First-principles data

Crystal & Space group & Case & Method & Result & experiment \\
\hline
MgS & R3m & - & GGA-PBEsol & lowest optical phonon at the zone centre (negative if imaginary) 44.01 cm⁻¹; mean electronic relative permittivity 4.143; long-wavelength refractive index (mean over directions) 2.035; birefringence (extraordinary less ordinary index) 0.009 & MgS (Fm-3m): refractive index 2.268 (at 589 nm, 298 K); MgS (rock salt, Fm-3m): electronic permittivity 5.1 \\
ScO2 & C2/m & +3% uniaxial strain along [100] & PET-OMat-S+D3(BJ) (machine-learned potential) & lowest optical phonon at the zone centre (negative if imaginary) 195.2 cm⁻¹ & - \\
CsIrSe2 & R3m & - & r²SCAN & lowest optical phonon at the zone centre (negative if imaginary) 60.36 cm⁻¹; mean lattice thermal conductivity at 300 K 7.324 W/(m K); lattice thermal conductivity across the c axis at 300 K 9.830 W/(m K); lattice thermal conductivity along the c axis at 300 K 2.314 W/(m K); mean lattice thermal conductivity at 300 K with a single isotope of each element 7.509 W/(m K) & - \\
YPdZn2Al & Imm2 & - & HSE & lowest optical phonon at the zone centre (negative if imaginary) 99.96 cm⁻¹ & - \\
CaCuSn & P4/nmm & - & GGA-PBEsol & lowest optical phonon at the zone centre (negative if imaginary) 43.08 cm⁻¹ & - \\
NaH2N & Pmmn & - & GGA-PBEsol & lowest optical phonon at the zone centre (negative if imaginary) -115.4 cm⁻¹; mean electronic relative permittivity 3.007; long-wavelength refractive index (mean over directions) 1.734 & - \\
Cs2ZnSiTe4 & I-42m & - & r²SCAN & lowest optical phonon at the zone centre (negative if imaginary) 35.63 cm⁻¹ & - \\
MoNi2Ru & P4/mmm & - & GGA-PBEsol & lowest optical phonon at the zone centre (negative if imaginary) 126.9 cm⁻¹; resistivity from phonons at 300 K (in the basal plane) 20.00 μΩ cm; resistivity from phonons at 300 K (along c) 27.71 μΩ cm; electron-phonon coupling constant λ 0.785; electrons' mean free path at 300 K 2.743 nm & - \\
TiTaWPt & P4mm & - & GGA-PBEsol & lowest optical phonon at the zone centre (negative if imaginary) 110.4 cm⁻¹ & - \\
MoCu3Al2 & P4/mmm & - & BEEF-vdW & lowest optical phonon at the zone centre (negative if imaginary) 108.2 cm⁻¹ & - \\
InGaAlN3 & P3m1 & - & r²SCAN & lowest optical phonon at the zone centre (negative if imaginary) 96.44 cm⁻¹; mean lattice thermal conductivity at 300 K 68.01 W/(m K); lattice thermal conductivity across the c axis at 300 K 81.02 W/(m K); lattice thermal conductivity along the c axis at 300 K 41.98 W/(m K); mean lattice thermal conductivity at 300 K with a single isotope of each element 69.87 W/(m K) & - \\
KAg2 & Imma & - & PET-OMAD-S (machine-learned potential) & lowest optical phonon at the zone centre (negative if imaginary) 43.84 cm⁻¹ & - \\
PtAg3 & Pm-3m & -1% uniaxial deformation along [001] & HSE & lowest optical phonon at the zone centre (negative if imaginary) 108.8 cm⁻¹ & - \\
WZ GaAs & - & -1.5% (11-20) biaxial strain & HSE & lowest optical phonon at the zone centre (negative if imaginary) 57.56 cm⁻¹ & - \\
Pt5AlSn & P4/mmm & - & HSE & lowest optical phonon at the zone centre (negative if imaginary) 69.08 cm⁻¹ & - \\
BaMg2Zn2 & C2/m & - & GGA-PBEsol & lowest optical phonon at the zone centre (negative if imaginary) 75.17 cm⁻¹; electron-phonon coupling constant λ 0.648; electrons' mean free path at 300 K 4.584 nm & - \\